DFT results

zinc-blende SiGe, fluorine–vacancy defect pair (F_i–v_Ge), atomically ordered alloy, net magnetization 2 μB/cell (q = -1), 1 μB/cell (q = -2); HSE06 (remark: the spin is unsure); (1-/2-) charge transition level above the VBM: 1.03 eV; (1-/2-) charge transition level below the CBM: 0.06 eV
nitrogen substituting for oxygen in amorphous InGaZnO4 generated with a cooling rate of 270 K/ps, O site with d(O–Ga) = 1.82 Å and d(O–In) = 2.13, 2.18 Å in the defect-free cell; HSE06 (remark: a learned potential made the glass; not checked against measurements, and a related check on crystals missed; one site in one model); (1+/1-) charge transition level above the VBM: 1.62 eV
wurtzite GaN (P63mc), Ru on Ga's site, in its lowest form at each charge; r²SCAN (remark: the spin is unsure; one charge would lose its carrier to a band; not checked against measurements); (0/1-) charge transition level above the VBM: 2.58 eV; pressure coefficient of the (0/-1) charge transition level with respect to the valence band edge: 21 meV/GPa; pressure derivative of the (0/-1) level depth below the conduction-band minimum: 15 meV/GPa
zincite (zinc(II) oxide), fluorine–copper defect pair (F_O–Cu_Zn), charge-state-specific ground-state geometry; HSEsol (remark: not checked against measurements); (1+/0) charge transition level above the VBM: 2.04 eV; pressure coefficient of the (+1/0) charge transition level with respect to the valence band edge: -1 meV/GPa; pressure derivative of the (+1/0) level depth below the conduction-band minimum: 16 meV/GPa
sapphire (aluminium oxide), oxygen–chlorine defect pair (O_i–Cl_O), charge-state-specific ground-state geometry; DD-r2SCAN (remark: not checked against measurements); (1+/1-) charge transition level above the VBM: 4.90 eV; pressure coefficient of the (+1/-1) charge transition level with respect to the valence band edge: 1 meV/GPa; pressure derivative of the (+1/-1) level depth below the conduction-band minimum: 49 meV/GPa
an adatom of K on free-standing monolayer phosphorene; r2SCAN+rVV10 (remark: depends on the cell's size; a carrier spreads over the cell; such values missed their lab check); (1+/0) charge transition level above the VBM: 0.59 eV; (1+/0) charge transition level below the CBM: 0.45 eV; vacuum-aligned ε(+1/0): -4.61 eV
HZO (P-1, #2), interstitial titanium atom (Ti_i), chemically ordered alloy; r2SCAN with HSE06 band edges (remark: a lower state may be missing; less sure for a partly filled d or f shell; an unsure finite-size correction; the host's gap may be too narrow); (4+/3+) charge transition level above the VBM: 2.43 eV; (4+/3+) charge transition level below the CBM: 2.95 eV
cubic boron nitride, substitutional manganese impurity at the boron site (Mn_B), charge-state-specific ground-state geometry; r²SCAN (remark: the spin is unsure; not checked against measurements); (1+/0) charge transition level above the VBM: 1.62 eV; pressure coefficient of the (+1/0) charge transition level with respect to the valence band edge: 11 meV/GPa; pressure derivative of the (+1/0) level depth below the conduction-band minimum: -8 meV/GPa
MgO (Fm-3m), B on Mg's site next to F on O's site, in its lowest form at each charge; DD-r2SCAN (remark: not checked against measurements); (1+/0) charge transition level above the VBM: 6.97 eV; pressure coefficient of the (+1/0) charge transition level with respect to the valence band edge: 44 meV/GPa; pressure derivative of the (+1/0) level depth below the conduction-band minimum: 20 meV/GPa
alpha-quartz silicon dioxide, interstitial copper atom (Cu_i), net magnetization 1 μB (q = 0), 0 μB (q = -1), metastable geometry for q = -1; HISS (remark: one charge is never the lowest (negative U); this method missed its lab check); (0/1-) charge transition level above the VBM: 6.64 eV; (0/1-) charge transition level below the CBM: 2.34 eV
Au adatom on free-standing penta-PdS2 monolayer; r2SCAN+rVV10+SOC (remark: such values missed their lab check); (1+/0) charge transition level above the VBM: -0.22 eV; (1+/0) charge transition level below the CBM: 1.64 eV; vacuum-aligned ε(+1/0): -5.97 eV; (0/1-) charge transition level above the VBM: 1.06 eV; (0/1-) charge transition level below the CBM: 0.35 eV; vacuum-aligned ε(0/-1): -4.68 eV
3C-SiC (F-43m), B on Si's site, in its lowest form at each charge; HSE06 (remark: not checked against measurements); (0/1-) charge transition level above the VBM: 0.38 eV; pressure coefficient of the (0/-1) charge transition level with respect to the valence band edge: -13 meV/GPa; pressure derivative of the (0/-1) level depth below the conduction-band minimum: 10 meV/GPa [experiment: SiC (3C, F-43m): defect level above the valence band = 735 meV (for B, acceptor, cubic site, photoluminescence)]
diamond-cubic Ge (Fd-3m), interstitial Ru; r2SCAN with HSE06 band edges (remark: an unsure finite-size correction; a lower state may be missing; spin-orbit coupling matters here, and is left out; less sure for a partly filled d or f shell; this method missed its lab check); (0/1-) charge transition level above the VBM: 0.38 eV; (0/1-) charge transition level below the CBM: 0.38 eV
zinc-blende GaP (F-43m), Sb on Ga's site; HSE06; (2+/1+) charge transition level above the VBM: 1.04 eV; (2+/1+) charge transition level below the CBM: 1.22 eV; (1+/0) charge transition level above the VBM: 1.35 eV; (1+/0) charge transition level below the CBM: 0.91 eV
anatase titania (I41/amd, #141), interstitial ruthenium atom (Ru_i); G0W0 from r2SCAN + r2SCAN relaxation energies (remark: a lower state may be missing; less sure for a partly filled d or f shell; the host's gap is unsure; not converged with the cell's size; not checked against measurements); (3+/2+) charge transition level above the VBM: 2.30 eV
corundum-type gallia, interstitial hydrogen atom (H_i); r2SCAN with HSE06 band edges + a hydrogenic model with r2SCAN's band mass (remark: the host's gap may be too narrow); (1+/0) charge transition level above the VBM: 4.62 eV; (1+/0) charge transition level below the CBM: 0.02 eV